{"compound": "hexagonal Pt₂Si", "method": "GGA-PBEsol", "theoretical band gap [eV]": 0.00}
{"compound": "Ni4MnCu3", "space_group": "I4/mmm", "system": "+1% biaxial strain in the (001) plane", "method": "GGA-PBE", "total magnetic moment per atom [μB/atom]": 0.60}
{"compound": "ordered AlP₀.₅As₀.₂₅Sb₀.₂₅", "space_group": "Pmm2, No. 25", "system": "+1% [100] uniaxial strain", "method": "PBE0@PBE", "theoretical band gap [eV]": 1.93}
{"compound": "AlYO₃", "space_group": "I4/mcm, No. 140", "method": "GGA-PBEsol", "remark": "doubtful: it includes the strain energy of another functional's geometry", "enthalpy of formation [eV atom⁻¹]": -3.45, "experimental value": "AlYO3 (perovskite, Pnma): formation enthalpy -3.7589 eV/atom (298 K)"}
{"compound": "B-V₂O₅", "method": "GGA-PBEsol", "harmonic mean of the directional hole effective masses [m0]": 1.849}
{"compound": "RuFe", "space_group": "P4/mmm, No. 123", "system": "-1% [100] uniaxial strain", "method": "GGA-PBEsol", "remark": "doubtful", "density of electronic states g(E) within roughly 0.2 eV on either side of the Fermi level [states/eV per atom]": 1.352, "avg. Fermi velocity v_F [10⁵ m/s]": 4.427, "strain energy [meV/atom]": 2.007, "uniaxial stress σ (positive in tension) [GPa]": -5.294}
{"compound": "AlFeBi₂O₆", "space_group": "R3, No. 146", "system": "+3% biaxial strain in (0001), no Poisson relaxation", "method": "GGA-PBEsol", "remark": "not the ground state; doubtful", "harmonic mean of the directional hole effective masses [m0]": 4.706}
{"compound": "Te₂MoO₉", "space_group": "Cmmm, No. 65", "method": "PET-OMAD-S (machine-learned potential)", "Hill-averaged shear modulus G_H [GPa]": 89.45, "E_Hill [GPa]": 218.3}
{"compound": "Mn₃LiKO₇", "space_group": "Fmmm, No. 69", "method": "PBE+U", "V/N [Å³/atom]": 10.9}
{"compound": "PtSnS₄", "space_group": "P2/m, No. 10", "system": "+0.5% (100) biaxial strain", "method": "PBE+D3(BJ)", "V/N [Å³/atom]": 20.1}
{"compound": "ordered PbZr₀.₅Ti₀.₅O₃", "space_group": "Pmm2, No. 25", "method": "BLYP", "remark": "doubtful: it relaxed to a cell whose proportions differ from the given one's by over 8%", "polycrystalline transverse sound velocity [km s⁻¹]": 1.972, "elastic Debye temperature θ_D [K]": 262.5}
{"compound": "low quartz (SiO₂)", "system": "+1% (0001) biaxial strain", "method": "LAK", "remark": "doubtful", "harmonic mean of the directional hole effective masses [m0]": 3.226}